- 4H-SiC (space group P6₃mc) in which Te replaces 6.25% of the Si atoms (3.0×10²¹ cm⁻³), ordered neutral k-site dopants, 4 C neighbors, undoped-host lattice (r2SCAN), site sym. m, w/o SOC: LAK on r2SCAN geometries (remark: not checked against measurements; its carriers are neither clearly free nor bound) computed mean energy of the impurity band in the gap (above the valence band edge) 2.29 eV, computed bottom of the impurity band in the gap (above the valence band edge) 1.36 eV, computed top of the impurity band in the gap (above the valence band edge) 2.81 eV, filling of the impurity band in the gap 95 %, share on Te of the impurity band in the gap 35 %, share on Te's neighbors of the impurity band in the gap 34 %
- Zr2Ag in I4/mmm: DFT-PBEsol lattice constant a 3.205 Å, lattice constant c 12.007 Å [measured: a = 3.253 Å (C11b)]
- beta-Ga2O3 in C2/m, C on O's site, on the O site with 3 Ga neighbours at a mean 1.91 Å, net spin 1 μB at charge +3 and 0 μB at charge +2, in a metastable form at charge +2: DFT-r2SCAN (remark: it has rearranged away from the named sites; one charge is never the lowest (negative U); a lower electronic state was found; the host also self-traps holes; such energies were too low in their lab check) vertical emission energy if radiative (hole capture at charge +2) 0.18 eV
- N + Si system (two neutral atoms in free space), energies in the center-of-mass system, collision at zero impact parameter, lowest state found: scalar-relativistic Hartree-Fock (remark: not checked against measurements) distance of closest approach (at 1 eV) 1.312 Å, distance of closest approach (at 3 eV) 1.247 Å, distance of closest approach (at 10 eV) 1.121 Å, distance of closest approach (at 30 eV) 0.955 Å, distance of closest approach (at 100 eV) 0.706 Å, distance of closest approach (at 300 eV) 0.4844 Å
- surface-bound CH3F on silicon-terminated tetragonal WSi2(112): rev-vdW-DF2 zero-point energy change on adsorption 0.02 eV, net Bader charge on the adsorbate -0.04 e, work function change on adsorption (one adsorbate per 1.24 nm²) -0.20 eV, highest harmonic wavenumber of the adsorbate 3029 cm-1
- aqueous Si(NHSiH3)2(OH)-OSiH3 + HF reaction (Si–O cleavage, silicon oxynitride cluster model), extra explicit waters: 3, etchant: 1 M, mechanism: associative: PBE0-D3(BJ)/SMD//B3LYP-D4 (remark: this method missed its lab check) Gibbs energy of the reactant complex relative to the separated reactants (25 °C) 29.2 kJ/mol, Gibbs energy of the first transition state relative to the separated reactants (Si-F forms and 2 H transfers, 25 °C) 55.4 kJ/mol, Gibbs energy of the first intermediate relative to the separated reactants (adduct, 25 °C) 43.2 kJ/mol, Gibbs energy of the second intermediate relative to the separated reactants (adduct, 25 °C) 44.6 kJ/mol, Gibbs energy of the third transition state relative to the separated reactants (Si-O breaks, 25 °C) 48.9 kJ/mol, Gibbs energy of the product complex relative to the separated reactants (25 °C) 15.3 kJ/mol
- amorphous In-Ga-Zn oxide (In:Ga:Zn = 1:3:2), O atom (neighbours Ga at 1.88 Å (which has 5 O), In at 2.10 Å (5 O), In at 2.18 Å (6 O)), defect-free, quenched sample 3, 1 eV broadening, energy scale calibrated to ZnO's measured peak: r2SCAN with half a core hole (remark: such values missed their lab check; a learned potential made the glass) onset of the O K-edge absorption (where the cross-section reaches 0.25 Mb) 531.68 eV, centroid of the O K-edge absorption (over 528 to 548 eV) 538.63 eV, peak energy of the O K-edge absorption (1st of 4 peaks) 533.4 eV, peak energy of the O K-edge absorption (2nd of 4 peaks) 535.0 eV, peak energy of the O K-edge absorption (3rd of 4 peaks) 537.8 eV, peak energy of the O K-edge absorption (4th of 4 peaks) 540.3 eV
- Ta + Ir system (two neutral atoms in free space), lowest-energy state found, separate α and β spatial orbitals: scalar-relativistic r2SCAN net number of unpaired spins (0.45 Å apart) 2, net number of unpaired spins (0.5 Å apart) 0.00, net number of unpaired spins (0.6 Å apart) 2, net number of unpaired spins (0.7 Å apart) 4, net number of unpaired spins (1 Å apart) 2, net number of unpaired spins (1.1 Å apart) 2
- Si (silicon), interstitial F atom complexed with a substitutional C impurity, charge 0, spin 1/2, about Cs symmetry, nucleus: Si with 4 Si at 2.35 to 2.39 Å, 5.14 Å from the atom with the most spin: PBEsol on HSE06 geometries (remark: this charge is never the stable one; probably depends on the cell's size) net spin on the atom (in its Voronoi cell) 0.018 electrons
- gas-phase dissociative electron attachment e⁻ + acnac → CH3NCCHC(O)CH3⁻ + CH3, parent molecule: the neutral radical of the 4-methylamino-3-penten-2-onato ligand: CCSD(T)//ωB97X-D3(BJ) (remark: not checked against measurements) thermochemical threshold energy at 0 K 1.30 eV
- NiAl(110) (clean surface), C atom (in C4H10Ga; bonded to 3 H and C; one of 2 alike) of reacted GaEt3 (split into C4H10Ga (on Al and Ni) and C2H5 (on Al and Ni)), at a coverage of 1.08/nm²: r2SCAN ΔSCF on r2SCAN+rVV10 geometries (remark: its lab check passed, but had no case like this; other products may be lower) core-level C 1s binding energy (from the Fermi level, calibrated to one measured line) 284.52 eV
- Mg_Ta in Al3Ta(110) (Al-terminated, site depth 4.0 Å): BEEF-vdW on rescaled rev-vdW-DF2 geometries (remark: the same calculation in rev-vdW-DF2 missed its lab check on pure metals) substitution energy (Mg taken from solid Mg, Ta returned to solid Ta) 1.68 eV
- GaN(10-10), with one OH on each top Ga and one H on each top N, etch step *Ga + *OH + HCl(g) → *Ga-Cl + H2O(g) (HCl turning OH into H2O), 0.99 nm² cell: HSE06-D3(BJ)//r2SCAN+rVV10 (remark: not checked against measurements; a higher saddle may lie on the way; the saddle covers only a later part of the step; the saddle covers only part of the step) reverse barrier (from the adsorbed products) 0.56 eV
- gaseous CF3COMe, name: 1,1,1-trifluoroacetone: B2GP-PLYP-D3(BJ)//ωB97X-D3(BJ) (remark: not checked against measurements) anion vertical detachment energy 0.89 eV
- bare monoclinic HfO2(-111), F atom (bonded to Hf of the surface; F-surface Hf 1.96 Å) of reacted NF3 (split into NO (with O from the slab, with no bond to the surface) and 3 × F (on Hf)), coverage 0.76 per nm²: PBEsol ΔSCF on r2SCAN+rVV10 geometries (remark: not checked against measurements; other products may be lower) core-level F 1s binding-energy shift (relative to F bonded to N in gaseous NF3) -5.52 eV
- gas-phase reaction SiHMe(OEt)2 → SiH2Me(OEt) + MeCHO: transition-state theory on CCSD(T)//PBE0-D3(BJ) (remark: not checked against measurements) log10 of the high-pressure rate constant in s⁻¹ (200 °C) -19.0, log10 of the high-pressure rate constant in s⁻¹ (300 °C) -13.4, log10 of the high-pressure rate constant in s⁻¹ (400 °C) -9.4
- amorphous Ta2O5 surface with an OH density of 4.7 nm⁻², reaction O-H* + HfCl4 → O-HfCl3* + HCl at a full inhibitor layer of acetic acid (bound by AcOH + OH* → C2H3O2* + H2O; 3.9 per nm²), less one molecule per cell,, simulation cell cross-section 1.27 nm²: ωB97M-V//r2SCAN+rVV10 (remark: not checked against measurements; one patch of a glass that a learned potential made; the slab has a lower form) transition-state energy (relative to the separated reactants) -1.59 eV, activation barrier (from the adsorbed state) 0.65 eV, shift of the transition-state energy by the inhibitor (inhibited less uninhibited surface, each at its best site) -0.22 eV
- zincblende Ge0.5Si0.5, substitutional Au impurity at the Si site, using elemental reference phases for the atomic chemical potentials: DFT-HSE06 (remark: not checked against measurements) formation energy with Fermi level in mid gap 1.86 eV, most stable charge with Fermi level in mid gap 0.00 e, formation energy with Fermi level at valence band top (charge +1) 1.60 eV, formation energy with Fermi level at valence band top (charge 0) 1.86 eV, formation energy with Fermi level at valence band top (charge -1) 2.46 eV
- Mo5/Ta(110), best structure from the search, no reaction with the substrate: DFT-PBEsol (remark: the same calculation in r2SCAN+rVV10 missed its lab check) binding energy per atom against isolated adatoms (positive if bound) 0.58 eV, energy to detach one atom as an isolated adatom 0.61 eV, energy per atom relative to the bulk metal 0.71 eV, binding energy per atom against free atoms (positive if bound) 6.41 eV, energy to split into adsorbed clusters of 3 and 2 atoms 1.08 eV
- gaseous Hhfac⁻, doublet, anion of: hexafluoroacetylacetone (enol): ωB97X-D3(BJ) Hirshfeld spin population on the CH group -0.05, Hirshfeld spin population on the O atom that bears no H 0.23
- anatase TiO2 with 2 La for Ti and 1 O vacancy in 16 formula units, lowest arrangement found, stress-free, space group P1: r2SCAN+rVV10 (remark: not checked against measurements; the anatase cell is partly reconstructed; functionals give different space groups) mean bond length of Ti 1.938 Å, shortest bond of Ti 1.686 Å, effective coordination number of Ti 5.6, largest displacement of Ti from its ideal site 0.61 Å, mean bond length of La 2.368 Å, shortest bond of La 2.255 Å
- gaseous HfEtCl, name: chloro(ethyl)hafnium: CCSD(T)//ωB97X-D3(BJ) (remark: not checked against measurements; the spin-orbit correction may lower a closed shell slightly too much) vertical ionization energy 7.30 eV, adiabatic ionization energy (the cation is rearranged) 6.76 eV, vertical electron affinity 0.62 eV, adiabatic electron affinity 0.75 eV
- atomic H adsorbed on InP(100)-(2×2), ending in P dimers with one H each, surface coverage 0.72 /nm²: r2SCAN+rVV10 (remark: a self-trapped state could be lower; the gap nearly closes, so it's sensitive to the cell and method) shortest bond from adsorbate H to surface P 1.41 Å
- the reaction CH3CH(CH3)OH* → CH3CH(CH2)OH* + H* on Rh(111): RPBE//rev-vdW-DF2 activation barrier from the adsorbed reactant 0.92 eV, energy of the transition state relative to the gas-phase reactant 0.98 eV
- clean ruthenium (0001) versus OH-terminated amorphous SiO2 (4.1 OH/nm²), initial uptake of tricarbonyl(trimethylenemethane)ruthenium after the inhibitor 3-hexyne (100 Pa; a layer with a one-molecule gap in each cell wherever it stays), precursor gas at 10 Pa: transition-state theory on optB88-vdW//r2SCAN+rVV10 (no better than guessing on published processes) (remark: r2SCAN+rVV10 missed its lab check on sticking probabilities; first steps on ideal surfaces, not a film's selectivity; one patch of a glass that a learned potential made; the limits are for a further step that takes 1 s or no time; the reference surface relaxed to a lower form; the slab has a lower form; this approach missed its lab check on selectivity; uptake on Ru(0001) is rough) lower limit of log10 of the uptake rate on Ru(0001) over that on SiO2 (250 °C) -8.5, lower limit of log10 of the uptake rate on Ru(0001) over that on SiO2 (350 °C) -7.1, upper limit of log10 of the uptake rate on Ru(0001) over that on SiO2 (250 °C) -6.3, upper limit of log10 of the uptake rate on Ru(0001) over that on SiO2 (350 °C) -3.2
- fluorine-terminated (0001) surface of α-quartz SiO2 (9.7 F atoms per nm²), etch step (*O)SiF3 + HF(g) + H2O(g) → *OH + H2O(g) + SiF4(g) (HF breaking the last Si-O back bond, with H2O as the proton's relay; once the site has reacted with 1 HF), supercell cross-section 1.44 nm²: RPBE//r2SCAN+rVV10 (remark: r2SCAN+rVV10 missed its lab check on barriers; a higher saddle may lie on the way; the saddle covers only a later part of the step; the saddle covers only part of the step) reverse barrier (from the adsorbed products) 2.19 eV
- reaction WCp2* + O* → W(cyclo[CCHCHCHCH])(Cp)* + OH* on W(110): rev-vdW-DF2 (remark: this method missed its lab check) activation barrier from the separately adsorbed reactants 1.66 eV
- gaseous AlHFCl, name: chlorofluorohydridoaluminium: ωB97M-V without VV10//ωB97X-D3(BJ) dipole moment 1.27 D
- gaseous NbBr3, 10 Pa in N2 diluent (100 Pa): unimolecular rate theory on ωB97M-V//PBE0-D3(BJ) (remark: this method missed its lab check on main-group rates) log10 of an upper bound on the total one-step unimolecular decomposition rate in s⁻¹ (100 °C) -33.9, log10 of an upper bound on the total one-step unimolecular decomposition rate in s⁻¹ (200 °C) -24.1, log10 of an upper bound on the total one-step unimolecular decomposition rate in s⁻¹ (300 °C) -17.8, log10 of an upper bound on the total one-step unimolecular decomposition rate in s⁻¹ (400 °C) -13.5
- sinoite (disilicon dinitride oxide), vacant O site complexed with a substitutional C impurity at the N site, charge 0, spin 1/2, about C1 symmetry, nucleus: Si with 3 N at 1.74 to 1.76 Å, 3.9 Å from the atom with the most spin: DD-PBE0 on HSE06 geometries (remark: the isotropic part lacks core polarization) isotropic ²⁹Si hyperfine coupling a -32.8 MHz, axial ²⁹Si hyperfine coupling b (A∥ = a + 2b) -2.63 MHz
- conversion of [SnCl2(H2O)2] to [SnCl2(OH)]⁻ in water by H⁺ dissociation coupled with H2O elimination: r2SCAN-D4/SMD//B3LYP-D4 with no outer waters and a literature proton hydration energy (remark: the same calculation in ωB97M-V/SMD missed its lab check; the method's mean absolute error on like measurements is 4.0 log units) pKa at 25 °C 3.4
- CsCl-type ruthenium aluminide, substitutional Cr impurity at the Al site: DFT-r2SCAN (remark: not checked against measurements) isotropic principal value of the elastic dipole (positive if it expands the crystal) -1.9 eV